{"compound": "Sr5Pb2S2I10", "space_group": "P3m1", "method": "r2SCAN+rVV10", "E_form [eV atom⁻¹]": -1.64}
{"compound": "Hg₂ScAlF₆", "space_group": "Fm3̄m", "method": "r2SCAN", "E_form [eV atom⁻¹]": -2.84}
{"compound": "Cu₃NbSe₃S", "space_group": "R3m", "method": "r2SCAN", "E_form [eV atom⁻¹]": -0.64}
{"compound": "Cu₂ZrCl₆", "space_group": "C2/m", "method": "r2SCAN", "E_form [eV atom⁻¹]": -1.44}
{"compound": "HoPdSi", "space_group": "Pnma", "method": "PBE", "E_form [eV atom⁻¹]": -0.99}
{"compound": "Fe2Mo3O12", "space_group": "Imm2", "method": "r2SCAN+U", "E_form [eV atom⁻¹]": -1.83, "lab value": "Fe2Mo3O12 (P21/c): formation enthalpy -702 kcal/mol (298 K)"}
{"compound": "NaBC", "space_group": "P6₃/mmc", "method": "r2SCAN", "E_form [eV atom⁻¹]": -0.12}
{"compound": "K2GeBr6", "space_group": "Fm-3m", "method": "rev-vdW-DF2", "E_form [eV atom⁻¹]": -1.08}
{"compound": "ordered Hg₀.₅Cd₀.₅O", "space_group": "Cm", "method": "r2SCAN", "E_form [eV atom⁻¹]": -0.84}
{"compound": "MgMnS₃", "space_group": "Fddd", "method": "r2SCAN+rVV10", "E_form [eV atom⁻¹]": -1.01}
{"compound": "KAlF₄", "space_group": "P4/mmm", "method": "r2SCAN", "E_form [eV atom⁻¹]": -3.56}
{"compound": "La₂Mn₂Si₂C", "space_group": "C2/m", "method": "r2SCAN", "E_form [eV atom⁻¹]": -0.56}
{"compound": "FeO(OH)·2H₂O", "space_group": "P2₁", "method": "r2SCAN+rVV10", "E_form [eV atom⁻¹]": -1.16}
{"compound": "U3MoSb5", "space_group": "P63/mcm", "method": "r2SCAN+rVV10", "E_form [eV atom⁻¹]": -0.46}
{"compound": "LuTiO₃", "space_group": "R32", "system": "nonmagnetic calculation", "method": "r2SCAN", "E_form [eV atom⁻¹]": -3.37}
{"compound": "Ra₂SnBr₃Cl₃", "space_group": "P2₁2₁2₁", "method": "HSEsol", "E_form [eV atom⁻¹]": -2.03}
{"compound": "Mn2CrSbO6", "space_group": "P21/c", "method": "r2SCAN+U", "E_form [eV atom⁻¹]": -2.00}
{"compound": "montroydite (HgO)", "space_group": "Pnma", "method": "r2SCAN", "E_form [eV atom⁻¹]": -0.40, "lab value": "formation enthalpy -90.8 kJ/mol, or -0.471 eV/atom (red, 298.15 K)"}
{"compound": "Hf₃Zr₅Si₈O₃₂", "space_group": "P2", "method": "r2SCAN", "E_form [eV atom⁻¹]": -3.43}
{"compound": "U₄O₉", "space_group": "Pm3̄m", "method": "r2SCAN+U", "E_form [eV atom⁻¹]": -3.45, "lab value": "U4O9 (phase not stated): formation enthalpy -4510.4 kJ/mol (298 K)"}
{"compound": "AcNiSn", "space_group": "Pnma", "system": "nonmagnetic calculation", "method": "r2SCAN", "E_form [eV atom⁻¹]": -0.53}
{"compound": "PdHfS3", "space_group": "C2/m", "method": "r2SCAN", "E_form [eV atom⁻¹]": -1.12}
{"compound": "LaCoGe", "space_group": "I4₁md", "method": "r2SCAN", "E_form [eV atom⁻¹]": -0.52}
{"compound": "RhTe₆Cl₃", "space_group": "R3̄c", "method": "r2SCAN+D4", "E_form [eV atom⁻¹]": -0.48}